transition-state theory on optB88-vdW//r²SCAN+rVV10 (no better than guessing on published processes) run on uncovered Ru(0001) compared with a SiOCH surrogate, methylated amorphous SiO2 carrying 2.8 Si-bound CH3 and 1.4 OH per nm², initial uptake of bis(cyclopentadienyl)ruthenium after the inhibitor trimethoxy(propyl)silane (100 Pa; a full layer wherever it stays), precursor at 10 Pa (remark: r2SCAN+rVV10 missed its lab check on sticking probabilities; first steps on ideal surfaces, not a film's selectivity; one patch of a glass that a learned potential made; the slab may have a lower form; this approach missed its lab check on selectivity; uptake on Ru(0001) may be too high; uptake on SiOCH may be too low) finished: lg of the substrate-to-substrate uptake rate ratio, Ru(0001) divided by SiOCH, T = 150 °C = 10.9, lg of the substrate-to-substrate uptake rate ratio, Ru(0001) divided by SiOCH, T = 250 °C = 7.9, lg of the substrate-to-substrate uptake rate ratio, Ru(0001) divided by SiOCH, T = 350 °C = 6.0